Calculated properties

| Compound | Space group | Functional | Mean imaginary part of the interband dielectric function from 800 to 2500 nm |
|---|---|---|---|
| Sr3Sn2Ge2 | Immm | r²SCAN | 16 |
| ScHf4Se8 | R-3m, no. 166 | r²SCAN | 4.4 |